DFT results

NbO4V(100) slab (I-4m2), slab thickness = 7.7 Å by LDA+U -> electron affinity 4.99 eV
O4TiZr(001) slab (P2/c), slab thickness = 10.3 Å by DFT-PBE -> electron affinity 3.83 eV
Mo2S4Te2W, 2D sheet by PBE+rVV10L -> electron affinity 3.70 eV
B2 CsH(110) slab, slab thickness = 16.3 Å by DFT-r2SCAN -> electron affinity 0.37 eV
3R-WS2 (R3m), sheet, 3 layers by r2SCAN+D3(BJ) (remark: doubtful) -> electron affinity 4.08 eV
NaCl-type BrLi(001) slab, slab thickness = 10.8 Å by DFT (LDA) -> electron affinity 1.83 eV
MoS3TeW, 2D sheet by DFT-HSE06 (remark: doubtful) -> electron affinity 5.57 eV
As2S2Se, 2D sheet by DFT-PBE -> electron affinity 3.73 eV
HfSiO4 (P-421m), (100) surface, 9.0 Å film by DFT-HSE06 -> electron affinity 2.19 eV
Pb2SSe(110) slab (P4mm), slab thickness = 15.3 Å by DFT (LDA) -> electron affinity 4.15 eV
P2SiZn(11-20) slab (P3m1), slab thickness = 3.8 Å by DFT-PBE -> electron affinity 4.21 eV
Mo2S3Se (Pm), 2D sheet, number of layers: 2 by DFT (LDA) (remark: doubtful) -> electron affinity 4.42 eV